Computed values

Al₅O₁₂Sc₃ (space group Ia3̄d) by r²SCAN => energy separation to the next conduction band at the CBM 0.20 eV, smallest energy separation to the next band among states near the valence band maximum 0.00 eV, minimum eigenvalue of the hole effective-mass tensor 4.11 m₀, hole effective mass in the heaviest direction 4.11 m₀, splitting between the spin-up and spin-down valence band maxima 0.00 eV, vertical energy spacing from the valence band edge to the next band below 0.00 eV
O₂₅PTa₉ (space group I4̄) by r2SCAN with independent particles and HSE06's gap, where absorption reaches 1 per μm (remark: by direct transitions alone, 0.44 eV above the indirect gap) => absorption onset (α = 1 μm⁻¹) 4.79 eV
AgCu₂Se₄Ta (space group P4̄2m), temperature: 300, mass of: Ag, mass: 300.0 by Boltzmann equation in r2SCAN+rVV10, with Ag's mass set to 300 => κ_l,avg (300 K, BTE, r2SCAN, mass of one element modified) 2.57 W m⁻¹ K⁻¹, lattice thermal conductivity along the most conductive direction at 300 K (BTE, r2SCAN, atomic mass of one element changed) 2.69 W m⁻¹ K⁻¹, minimum over directions of the lattice thermal conductivity κ_l at 300 K from r2SCAN Boltzmann transport with mass substitution on one element 2.34 W m⁻¹ K⁻¹, κ_lat anisotropy ratio (max/min) at 300 K from the r2SCAN phonon BTE with mass substitution on a single element 1.15, orientationally averaged lattice thermal conductivity κ_l at 300 K with monoisotopic elements and mass substitution on one species (Peierls–Boltzmann equation, r2SCAN) 2.59 W m⁻¹ K⁻¹, average frequency-normalised phonon broadening at 300 K from Boltzmann transport in r2SCAN with a modified mass for one element 2.20 %
CdAlSbTe (space group R3m) by r2SCANh => E_f -0.4 eV per atom
CaO₇Si₂Zr (space group C2) by Boltzmann equation in the hybrid HSE06 => HSE06 BTE fraction of phonon thermal conductivity arising from intermode tunneling at 300 K 13.25 %, max-to-min anisotropy ratio of the phonon thermal conductivity at 300 K from HSE06 BTE calculations 1.57, phonon thermal conductivity κ_ph in the direction where it is lowest, from the Boltzmann equation with HSE06 at 300 K 2.65 W m⁻¹ K⁻¹, mean phonon Γ/ω (HSE06, 300 K) 3.6 %, orientationally averaged κ_ph at T = 300 K from the BTE with HSE06 force constants 3.35 W m⁻¹ K⁻¹
O₁₁Sr₄V₄(100) surface (space group Pm) by r²SCAN => surface energy γ 1.1 J/m^2
F₂I₂O₃W₂ (space group C2/m) by r2SCAN+D4 => E_f -1.8 eV per atom
orthorhombic germanium(II) sulfide, temperature: 300 by Boltzmann equation in r2SCAN+D3 => r2SCAN BTE lattice thermal conductivity at 300 K, averaged over x, y and z 5.58 W m⁻¹ K⁻¹, κ_lat along the lowest-conductivity axis (T = 300 K, BTE, r²SCAN) 1.97 W m⁻¹ K⁻¹, max-to-min anisotropy ratio of the phonon thermal conductivity at 300 K from r²SCAN BTE calculations 5.29, mean fractional phonon linewidth at T = 300 K from r²SCAN Boltzmann transport calculations 1.25 %, proportion of κ_L due to wave-like phonon tunnelling at 300 K (Boltzmann equation, r2SCAN) 1.88 %; vs measured: thermal conductivity = 2 W/(m K) (single crystal, 298 K, approximate)
Nb₃S₆Se₂W (space group Imm2) by rev-vdW-DF2 => volume per atom 19 Å3/atom
InNa₅S₄ (space group P2₁/m) by Boltzmann equation in r2SCAN+rVV10 => proportion of κ_L due to wave-like phonon tunnelling at 300 K (Boltzmann equation, r2SCAN) 30.46 %, max-to-min anisotropy ratio of the phonon thermal conductivity at 300 K from r²SCAN BTE calculations 1.16, κ_lat along the lowest-conductivity axis (T = 300 K, BTE, r²SCAN) 0.97 W m⁻¹ K⁻¹, mean fractional phonon linewidth at T = 300 K from r²SCAN Boltzmann transport calculations 5.66 %, r2SCAN BTE lattice thermal conductivity at 300 K, averaged over x, y and z 1.06 W m⁻¹ K⁻¹
ordered CdSiAs₀.₅P₁.₅ (space group C2) by strained cells' levels (r2SCAN, without spin-orbit coupling) => conduction-band deformation potential 1.6 eV
Ga₄GeSb₂Te (space group I4̄), temperature: 600, bands: hse06, carriers: holes, doping: 19 by derived from AMSET without the carriers' screening of phonons (r2SCAN's bands fitted to HSE06's, with spin-orbit coupling), and from the phonons' Boltzmann equation (r2SCAN+rVV10) => ZT_max (p-type, T = 600 K, κ_ph scaled from 300 K) 0.317
BaCaMgP₂ (space group Cmc2₁) by DD-r2SCANH with spin-orbit coupling => E_g^dir − E_g (DD-r2SCANH) 0.21 eV
CuC2N3 (space group Cmcm) by rev-vdW-DF2 => volume per atom 14 Å3/atom
CaGe6N8 (space group Imm2) by r²SCAN => volume per atom 14 Å3/atom
Si₃Sr₂Zn₅ (space group P4mm) by r²SCAN => crystallographic density D_x 5.10 g cm⁻³, decomposition energy ΔE_d (compound minus competing phases) 3 meV atom⁻¹, cohesive energy of the solid 2.85 eV per atom, density of states at the Fermi level 0.25 per eV per atom